Calculated properties

FeCoPt (P63/mmc); DFT-r2SCAN; electrons per atom (filled shells, Fe 3d): 6.6; band centre from the Fermi level (filled shells, Fe 3d): -3.10 eV; electrons per atom (filled shells, Co 3d): 7.8; band centre from the Fermi level (filled shells, Co 3d): -2.39 eV; electrons per atom (filled shells, Pt 5d): 9.0; band centre from the Fermi level (filled shells, Pt 5d): -3.85 eV
Sr3Pd2Al4 (#12); DFT-r2SCAN; unscreened plasma energy of free electrons: 3.36 eV; least unscreened plasma energy over polarisations: 2.21 eV; lowest plasmon: 11.05 eV; plasmonic quality −ε1/ε2 at 633 nm: 0.67; sunlight absorbed by an opaque piece: 38 %; daylight through a 10 nm film: 38 %
C18H32CuN2O16 (#2); r2SCAN+rVV10; mean Bader charge (N): -1.37 e; mean Bader charge (H): 0.39 e; mean Bader charge (Cu): 1.29 e; mean Bader charge (C): 0.50 e; mean Bader charge (O): -1.26 e
CoVO4 (Cmcm); r2SCAN+U; electron mass (along c): 1.3 m_e; electron mass (along b): 2.2 m_e; electron mass (along a): 6.4 m_e
Na2SrCeCl8 (#10); DFT-HSE06; calculated least direct gap: 2.08 eV; calculated band gap with spin-orbit coupling: 1.99 eV
W4MoCr5 (#123); DFT-r2SCAN; field gradient Vzz (Mo): -0.18 ×10²¹ V/m²; field gradient's asymmetry (Mo): 0.00; quadrupole coupling size (Mo): 0.096 MHz; highest NQR line (Mo): 0.029 MHz
RbMnZrS3 (#63); DFT-r2SCAN; site moments (Mn): 3.74 μB; site moments (Zr): -0.25 μB
Ce2Br5 (#11); r2SCAN+U; net moment: 0.43 μB per atom
NbNi3Se4 (#215); DFT-r2SCAN; log moment slope with log volume: 0.24; hydrostatic bulk modulus: 45.3 GPa
Pd2Pt5In (#55); DFT-r2SCAN; states at the Fermi level: 1.15 per eV per atom
Rb2MnGeI6 (#1); DFT-HSE06; calculated band gap: 3.12 eV
C18H11BrCl2N2O (#2); r2SCAN+rVV10 shifted to the HSE06 gap; refractive index at 589 nm (at 54° from b): 1.76; refractive index at 589 nm (at 9° from c): 1.93; refractive index at 589 nm (at 28° from a): 2.20
NaMgSbTe3 (#11); r2SCAN+rVV10; field gradient Vzz (Na): 0.171 ×10²¹ V/m²; field gradient's asymmetry (Na): 0.68; quadrupole coupling size (Na): 0.431 MHz; highest NQR line (Na): 0.231 MHz; field gradient Vzz (Mg): 0.41 ×10²¹ V/m²; field gradient's asymmetry (Mg): 0.76
Pt3Zn4 (#166); DFT-r2SCAN; interband ε2 (0.5 eV): 65; interband ε2 (0.75 eV): 65; interband ε2 (1 eV): 31; interband ε2 (1.25 eV): 20; interband ε2 (1.5 eV): 14; interband ε2 (2 eV): 14
LaRhZn2 (Cmcm); DFT-r2SCAN; elastic constant (C44): 33.4 GPa; elastic constant (C55): 58.8 GPa; elastic constant (C66): 11.9 GPa
BaS2F10 (#15); r2SCAN+rVV10; volume: 14.2 Å³ per atom